Simulation summary

- amorphous In-Ga oxide (In:Ga = 1:2), Ga atom (bonded to 4 O; 3.19 Å from the defect) at interstitial H (charge -1; as a hydroxyl; nearest metals Ga at 2.5 Å, In at 2.6 Å, Ga at 2.6 Å, In at 2.8 Å and Ga at 2.9 Å): r2SCAN meta-GGA (remark: not checked against measurements; a learned potential made the glass; metals trap two of the electrons, and in HSE06 such forms are almost never as stable as charge +1; includes a lasting rearrangement of the glass; without the cell's charged background, about 0.2 eV higher per unit of positive charge; with the core hole its sign may differ) Ga 1s XPS binding energy shift (initial-state approximation) referenced to the mean of all Ga sites in the defect-free film 0.28 eV, initial-state contribution to the Ga 1s binding energy shift, referenced to the same atom with no defect present 0.17 eV